Computed values

## Cu [Fm-3m], pair of substitutional Ta and Cl atoms on the Cu sublattice, supercell, N$_{sites}$ = 108
PBEsol on rescaled r2SCAN geometries results
remark: the same calculation in r2SCAN missed its lab check on indium's pairs in Cu and Ag; the interaction reaches far, so further shells and periodic images may matter
binding energy (of the most stable configuration found, positive if they attract): 0.110 eV